First-principles data

According to HSE06 on r2SCAN geometries, an O atom (bonded to 2 In and 1 Ga; 2.99 Å from the defect) at interstitial H (charge -1; as H on metal; nearest metals Zn at 1.7 Å, In at 1.9 Å, Zn at 2.7 Å, In at 2.9 Å and Ga at 3.3 Å) in amorphous InGaZnO<sub>4</sub> (remark: such values missed their lab check; a learned potential made the glass; usually not the lowest form at this charge; includes a lasting rearrangement of the glass) has a ¹⁷O quadrupole coupling C_Q (eQV_zz/h) of 6.10 MHz.

At the HSE06 on r2SCAN geometries level, an O atom (bonded to 3 Ga; 3.96 Å from the defect) at interstitial H (charge -1; as H on metal; nearest metals Ga at 1.6 Å, Ga at 2.1 Å, Ga at 2.8 Å, Ga at 2.8 Å and Ga at 3.5 Å) in amorphous Ga2O3 (remark: such values missed their lab check; a learned potential made the glass; usually not the lowest form at this charge) shows a ¹⁷O quadrupole coupling C_Q (eQV_zz/h) of 6.17 MHz.

At the HSE06 on r2SCAN geometries level, an O atom (bonded to 4 In; 3.57 Å from the defect) at an O vacancy (charge +2; the missing O was bonded to 4 In; nearest metals In at 2.3 Å, In at 2.4 Å, In at 2.4 Å, In at 2.8 Å and In at 3.4 Å) in amorphous In-Ga-Zn-O (In:Ga:Zn = 10:1:1) (remark: such values missed their lab check; a learned potential made the glass) shows a ¹⁷O quadrupole coupling C_Q (eQV_zz/h) of 1.98 MHz.

According to LAK on r2SCAN geometries, an O atom (bonded to 1 In and 2 Ga; 3.90 Å from the defect) at interstitial H (charge -1; as a hydroxyl; nearest metals Ga at 2.4 Å, Zn at 2.5 Å, Zn at 2.5 Å, Zn at 2.7 Å and Ga at 2.7 Å) in amorphous In-Ga-Zn-O (In:Ga:Zn = 1:3:2) (remark: such values missed their lab check; a learned potential made the glass; metals trap two of the electrons, and in HSE06 such forms are almost never as stable as charge +1; includes a lasting rearrangement of the glass) has a ¹⁷O quadrupole coupling C_Q (eQV_zz/h) of 5.39 MHz.